Calculated properties

r2SCAN gives YbNi₂GeP (space group I4mm) a total magnetic moment per atom of 0.00 μ_B/atom.
r2SCAN predicts that Hf₂BC (space group Cmcm) has a total magnetic moment per atom of 0.00 μ_B/atom.
r2SCAN gives Ba₂ScO₃F (space group I4mm) a total magnetic moment per atom of 0.00 μ_B/atom.
r2SCAN+rVV10 predicts that TlAuSe (space group Cmcm) has a total magnetic moment per atom of 0.00 μ_B/atom.
r2SCAN predicts that NbVAs (space group P-62m) has a total magnetic moment per atom of 0.00 μ_B/atom.
r2SCAN+rVV10 gives rock-salt HfN (space group Fm-3m) a total magnetic moment per atom of 0.00 μ_B/atom.
r2SCAN predicts that Li2Ga2Te3S (space group C2) has a total magnetic moment per atom of 0.00 μ_B/atom.
PBEsol predicts that YNb₂Rh₂ (space group I4/mmm) has a total magnetic moment per atom of 0.00 μ_B/atom.
r2SCAN gives NaBa₂(BO₃)F₂ (space group P-42₁m) a total magnetic moment per atom of 0.00 μ_B/atom.
r2SCAN+rVV10 predicts that Mg₅TaO₃N₃ (space group C2/m) has a total magnetic moment per atom of 0.00 μ_B/atom.
r2SCAN+rVV10 predicts that ordered In₀.₂₅Ga₀.₇₅Se (space group Pm) has a total magnetic moment per atom of 0.00 μ_B/atom.
PBEsol predicts that ScNiIr6 (space group Fm-3m) has a total magnetic moment per atom of 0.00 μ_B/atom.
r2SCAN+rVV10 predicts that Tl2BaSe2 (space group R-3m) has a total magnetic moment per atom of 0.00 μ_B/atom.
r2SCAN gives NaSn₂SbS₄ (space group Cm) a total magnetic moment per atom of 0.00 μ_B/atom.
HSE06 predicts that CaO₂ (calcium peroxide) (space group Pnma) has a total magnetic moment per atom of 0.00 μ_B/atom.
r2SCAN+rVV10 predicts that ordered Cs₀.₅K₀.₅Br (space group Fm-3m) has a total magnetic moment per atom of 0.00 μ_B/atom.
r2SCAN predicts that Au2HgP2 (space group Cmcm) has a total magnetic moment per atom of 0.00 μ_B/atom.
r2SCAN gives Mn2PdH (space group I-4m2) (remark: the magnetic order is undecided) a total magnetic moment per atom of 2.04 μ_B/atom.
r2SCAN predicts that CsCl-type MgPd (space group Pm-3m) has a total magnetic moment per atom of 0.00 μ_B/atom.
PBEsol gives BaPt₂Bi₂ (space group I4/mmm) a total magnetic moment per atom of 0.00 μ_B/atom.
r2SCAN+rVV10 gives Cs₂TiOF₄ (space group P4/nmm) a total magnetic moment per atom of 0.00 μ_B/atom.
r2SCAN+D4 gives AcAsTe (space group P21/m) a total magnetic moment per atom of 0.00 μ_B/atom.
PBE gives Li₂ScIn (space group Fm-3m) a total magnetic moment per atom of 0.00 μ_B/atom.
HSE06 gives Sr₃SnSeS₃ (space group Cm) a total magnetic moment per atom of 0.00 μ_B/atom.